First-principles data

When TiCu2BaS4 (#23) (pressure: 4.5 GPa) is calculated with SCAN, the me* is 0.62 m₀.